First-principles data

[r2SCAN] Ba2B3O4F5 (P21): formation enthalpy = -3.36 eV atom⁻¹
[r²SCAN+D3] Ti3Ta2S6 (R-3m): formation enthalpy = -1.47 eV atom⁻¹